Calculations on orthorhombic GaNaH2 [Cmcm] with LAK (remark: doubtful: it includes the strain energy of another functional's geometry) yield a formation energy of -0.24 eV per atom.

With Stillinger-Weber (force field), we obtain for Cd2Zn2SSe3 [Amm2] a compression modulus of 65 GPa.